DFT results

Compound  Case  Functional  Remark  Result
bare Cu(111)  C atom (bonded to 3 H and Al; one of 2 alike) of intact adsorbed AlMe2Cl, coverage 1.14 per nm²  RPBE ΔSCF on r2SCAN+rVV10 geometries  not checked against measurements  C 1s core-electron binding energy shift (ΔCEBE) relative to C attached to 3 H and Al in an isolated (CH3)2AlCl molecule, once the adsorbate-free surface's work function is added -2.39 eV
hydroxylated monoclinic HfO2(-111) surface (2.3 terminal OH/nm², 2.3 bridging OH/nm²)  C atom (bonded to 2 O and C) of intact adsorbed tBuCOOH, adsorbate coverage of 0.76 per nm²  HSE06 ΔSCF on r2SCAN+rVV10 geometries  not checked against measurements; at best metastable, as a reacted form is lower; less sure, as electrons probably drifted into a level that the hole pulls down  core-level C 1s binding-energy shift (relative to C bonded to 2 O and C in gaseous tBuCOOH) -0.61 eV
clean Mo(110)  C atom (in C2H5; bonded to 3 H and C, and to Mo of the surface) of reacted AlEt3 (split into C4H10Al (on Mo) and C2H5 (on Mo)), adsorbate coverage of 0.89 per nm²  RPBE ΔSCF on r2SCAN+rVV10 geometries  not checked against measurements; other products may be lower  core-level C 1s binding-energy shift (relative to C bonded to 3 H and C in gaseous AlEt3, after adding the adsorbate-free surface's work function) -0.60 eV
bare Ru(0001)  C atom (bonded to H and C, and to 3 Ru of the surface; one of 2 alike) of intact adsorbed C2H2, coverage 0.99 per nm²  PBEsol ΔSCF on r2SCAN+rVV10 geometries  not checked against measurements  vacuum-referenced C 1s binding-energy shift ΔEb (adsorbate-free work function φ added) from C attached to H and C in gaseous C2H2 -2.22 eV
clean Rh(111)  C atom (in C2H5Zn; bonded to 3 H and C) of reacted ZnEt2 (split into C2H5Zn (on Rh) and C2H5 (on Rh)), adsorbate coverage of 1.01 per nm²  RPBE ΔSCF on r2SCAN+rVV10 geometries  not checked against measurements; other products may be lower; the hole is probably overscreened in this small cell; a charge-transfer final state, so the main line may lie higher  C 1s core-level shift vs. C bonded to 3 H and C in gaseous DEZ (adsorbate-free surface work function added) -0.97 eV
bare α-Al2O3 (0001) substrate  C atom (bonded to 3 H and Si; C-Si 1.85 Å) of intact adsorbed SiMe2(NMe2)2, adsorbate coverage of 0.73 per nm²  PBEsol ΔSCF on r2SCAN+rVV10 geometries  not checked against measurements; at best metastable, as a reacted form is lower  change in C 1s binding energy from that of C bonded to one Si and 3 H in bis(dimethylamino)dimethylsilane vapour 0.01 eV
α-cristobalite SiO2(101) with 4.9 single silanols per nm²  C atom (in C3H7Cl2Si; bonded to 2 H, C and Si) of the adsorbed product of the step O-H* + Si(nPr)Cl3 → O-Si(nPr)Cl2* + HCl, coverage 0.61 per nm²  PBEsol ΔSCF on r2SCAN+rVV10 geometries  not checked against measurements; the product may have lower forms  core-level C 1s binding-energy shift (relative to C bonded to 2 H, C and Si in gaseous Si(nPr)Cl3) -0.45 eV
unpassivated silicon (100) in the p(2×2) tilted-dimer structure  C atom (in C5H7O; bonded to 3 H and C; one of 2 alike) of reacted acetylacetone (enol) (split into C5H7O (on Si) and OH (on Si)), adsorbate coverage of 0.85 per nm²  HSE06 ΔSCF on r2SCAN+rVV10 geometries  not checked against measurements; other products may be lower; less sure, as electrons probably drifted into a level that the hole pulls down  C 1s core-level shift (CLS) referenced to the C atom bonded to 3 H and one C, 1.49 Å from the adjacent heavy atom, in an isolated acetylacetone molecule -0.94 eV
SiO2 on the polar faces of 4H-SiC  C atom (bonded to 1 H at 1.08 Å and 3 Si at 1.86 to 1.87 Å; bonded to the added H; 0.8 Å into the 4H-SiC from the interface at the C face (000-1) of 4H-SiC) at interstitial H (charge 0; spin moment 1 μB; 0.3 Å into the amorphous SiO2 from the interface at the C face (000-1) of 4H-SiC) in a stack  PBEsol ΔSCF on HSE06 geometries  atoms' shifts narrowly missed their lab check; one small model of the interface; the mean of any spin-split line  C 1s core-level shift relative to the mean binding energy inside defect-free 4H-SiC 0.00 eV
bare, unpassivated NiSi(010) (space group No. 62, Pnma setting, b shortest)  C atom (bonded to 2 H, C and Ga, and to Ni of the surface) of intact adsorbed GaEt3, adsorbate coverage of 0.89 per nm²  r2SCAN ΔSCF on r2SCAN+rVV10 geometries  not checked against measurements; the thin slab distorts; the surface is metastable, as it has a lower form; partly dissociated, with a bond stretched by over 18%; at best metastable, as a reacted form is lower  core-level C 1s binding-energy shift (relative to C bonded to 2 H, C and Ga in gaseous GaEt3, after adding the adsorbate-free surface's work function) -1.32 eV; initial-state part of the C 1s shift (relative to C bonded to 2 H, C and Ga in gaseous GaEt3, after adding the adsorbate-free surface's work function) 1.22 eV; final-state (screening) part of the C 1s shift (relative to C bonded to 2 H, C and Ga in gaseous GaEt3, after adding the adsorbate-free surface's work function) -2.54 eV
hydroxylated (0001) surface of wurtzite ZnO with 5.6 bridging OH groups per nm²  C atom (in C2H6In; bonded to 3 H and In; one of 2 alike) of the adsorbed product of the step O-H* + InMe3 → O-InMe2* + CH4, adsorbate coverage of 0.92 per nm²  PBEsol ΔSCF on r2SCAN+rVV10 geometries  not checked against measurements; the slab has an unscreened polarization field; the product may have lower forms  C 1s binding energy shift with respect to C bound to 3 H and one In in gaseous trimethylindium -2.30 eV
(0001)-oriented β-Si3N4 with surface concentrations of 6.0 × 10¹⁴ NH2/cm² and 6.0 × 10¹⁴ NH/cm²  C atom (in a molecule with no bond to the surface; bonded to 2 O and C) of intact adsorbed acetic acid, adsorbate coverage of 0.67 per nm²  r2SCAN ΔSCF on r2SCAN+rVV10 geometries  not checked against measurements; less sure, as electrons probably drifted into a level that the hole pulls down  C 1s binding energy shift relative to C bonded to 2 O and C in gas-phase AcOH -2.34 eV; core-hole screening contribution to the C 1s binding energy shift with respect to C bound to 2 O and another C in gaseous AcOH -1.30 eV
bare TiN(100)  C atom (in C4H12NSi; bonded to 3 H and N; one of 2 alike) of the adsorbed product of the step SiMe2(NMe2)2 → SiMe2(NMe2)* + NMe2*, coverage 0.86 per nm²  RPBE ΔSCF on r2SCAN+rVV10 geometries  not checked against measurements; the product may have lower forms; the hole is probably overscreened in this small cell  C 1s core-level shift relative to C bonded to 3 H and N in gas-phase SiMe2(NMe2)2 after adding the work function of the adsorbate-free surface -1.92 eV
bare hexagonal La2O3(0001)  C atom (in CH3O; bonded to 3 H and O, and to La of the surface) of reacted MeOH (split into CH3O (on La) and H (on La and O)), coverage 0.83 per nm²  HSE06 ΔSCF on r2SCAN+rVV10 geometries  not checked against measurements; other products may be lower; a little less sure, as it converged slowly  binding-energy shift of the C 1s XPS peak relative to C attached to 3 H and one O in gaseous methyl alcohol -1.70 eV
CoSi2(111) (bare, Si-Co-Si termination)  C atom (bonded to 3 H and N; one of 2 alike) of intact adsorbed HNMe2, adsorbate coverage of 0.91 per nm²  r2SCAN ΔSCF on r2SCAN+rVV10 geometries  not checked against measurements  core-level C 1s binding-energy shift (relative to C bonded to 3 H and N in gaseous HNMe2, after adding the adsorbate-free surface's work function) -0.13 eV; initial-state part of the C 1s shift (relative to C bonded to 3 H and N in gaseous HNMe2, after adding the adsorbate-free surface's work function) 2.17 eV; final-state (screening) part of the C 1s shift (relative to C bonded to 3 H and N in gaseous HNMe2, after adding the adsorbate-free surface's work function) -2.30 eV
dimer-reconstructed Si0.5Ge0.5(100) bearing OH on Si and H on Ge in all dimers, in an alternating left-right pattern along the row  C atom (in C5H8O2; bonded to H and 2 C) of reacted acetylacetone (enol) (inserted into a surface Ge-Si bond), adsorbate coverage of 0.82 per nm²  HSE06 ΔSCF on r2SCAN+rVV10 geometries  not checked against measurements; one random arrangement of the alloy; other products may be lower  C 1s core-level shift with respect to the C bound to H and 2 C atoms in gaseous Hacac -1.58 eV